Computed values

- rock salt ZnO, ε_biax = -0.5% in the (001) plane: WC (remark: doubtful: it includes the strain energy of another functional's geometry) energy difference ΔE with respect to the unstrained lattice 0.074 meV/atom
- Mo2NbTaAs4 (Pm, monoclinic), -3.6% biaxial (001) strain at constant perpendicular cell length: GGA-PBE average nearest-neighbor distance 2.515 Å, min. Ta–1NN distance 2.535 Å, longest Ta–X distance (X = first-shell neighbor) 2.703 Å
- Ni2ZnGe (Fm-3m): PET-OMat-S (machine-learned potential) frequency of the lowest Γ-point optical mode (negative values denote imaginary frequencies) 140.6 cm⁻¹
- Mg2GeSiN4 (Pc, monoclinic), +1.2% [100] uniaxial strain: GGA-PBEsol calculated min. direct gap 3.643 eV